First-principles data

We ran r2SCAN+rVV10 on SiSe in Cmc21 and found that its valence band DOS mass is 1.8 m₀, its 300 K effective density of valence-band states NV is 6.2e+19 per cm³ and its splitting of the top two valence bands is 1.42 eV.
When Y4Fe4In in C2/m is calculated with DFT-r2SCAN, the ΔHf is 0.01 eV/atom.